Computed values

A Si dangling bond (backed by three Si, a model of the Pb1 centre) near the interface of SiO<sub>2</sub> layer on Si(001) (0.6 Å into the Si from interface 2, total charge -1, reaction: Si-H → bare Si + H in a nearby bond) was studied in HISS (remark: one path at one site in one model; more than one step, with one saddle converged; the same calculation in HSE06 missed its lab check), where its energy of the transition state relative to the neutral passivated site alone and an electron at the conduction edge of Si equals 3.10 eV.